First-principles data

## Cr3Si (Pm-3n), Y substituting for Cr, 1 in 24
mBEEF results
average DOS within approximately ±0.4 eV of the Fermi level: 0.652 states/eV per atom

## La6NSe3S2 (C2/m), neutral S interstitial, 36-atom cell
LDA results
average DOS within approximately ±0.4 eV of the Fermi level: 0.358 states/eV per atom

## AcLa7 (Fm-3m, no. 225)
PBEsol results
average DOS within approximately ±0.4 eV of the Fermi level: 1.571 states/eV per atom
Voigt–Reuss–Hill shear modulus: 21.59 GPa
Hill-averaged Young's modulus: 51.58 GPa
elastic stiffness c11: 47.48 GPa
elastic stiffness c12: 18.49 GPa
elastic stiffness c44: 28.20 GPa

## F8InPd2 (C2/m, no. 12), O replacing F (O_F) (site 3 of 3), 1 in every 24 substituted
BEEF-vdW results
remark: doubtful: the average over energy may be far from the value at the Fermi level itself, and can even change the other way
average DOS within approximately ±0.4 eV of the Fermi level: 0.325 states/eV per atom

## bcc Cr, substitutional Mn atom (Mn_Cr), 1 in every 32 substituted
r²SCAN results
remark: doubtful: the cells may be in different spin or electronic states, so their differences needn't come from the stated change
average DOS within approximately ±0.4 eV of the Fermi level: 0.280 states/eV per atom

## C5Ta4Zr (I4/mmm, no. 139), neutral Zr monovacancy (V_Zr), calculated in a cell of 50 atoms
r²SCAN results
average DOS within approximately ±0.4 eV of the Fermi level: 0.270 states/eV per atom

## AlCuNiZr (F-43m, no. 216)
TM results
average DOS within approximately ±0.4 eV of the Fermi level: 0.470 states/eV per atom

## RuIr5 (Cmmm)
PBEsol results
average DOS within approximately ±0.4 eV of the Fermi level: 0.870 states/eV per atom

## Ba2GaIr (R3m, no. 160)
HSE12s results
average DOS within approximately ±0.4 eV of the Fermi level: 0.825 states/eV per atom

## AsCTi2 (P63/mmc, no. 194), Al replacing As (Al_As), 12.5% Al-doped
HSE06 results
average DOS within approximately ±0.4 eV of the Fermi level: 0.392 states/eV per atom

## Ag5Ba6Ga (C2/m, no. 12), neutral Ag monovacancy (V_Ag) (site 3 of 3), calculated in a cell of 24 atoms
r²SCAN results
average DOS within approximately ±0.4 eV of the Fermi level: 0.790 states/eV per atom

## AuSn3Te4 (R3m), neutral Te antisite on the Au site, simulation box of 32 atoms
HSE06 results
average DOS within approximately ±0.4 eV of the Fermi level: 0.234 states/eV per atom

## Pt5Ag3 (C2/m), Cu substituting for Ag (site 1 of 2), 1 in 9
optB86b-vdW results
average DOS within approximately ±0.4 eV of the Fermi level: 0.945 states/eV per atom

## Al5CuTi6 (Cmmm, no. 65), Hf replacing Ti (Hf_Ti) (next to 6 Al, 2 Cu and 4 Ti), 1 in every 18 substituted
PBEsol results
average DOS within approximately ±0.4 eV of the Fermi level: 0.902 states/eV per atom

## Ga2La5 (C2/c, no. 15)
PBEsol results
average DOS within approximately ±0.4 eV of the Fermi level: 1.163 states/eV per atom

## V3Zn3Al (P63/m)
r²SCAN results
average DOS within approximately ±0.4 eV of the Fermi level: 0.611 states/eV per atom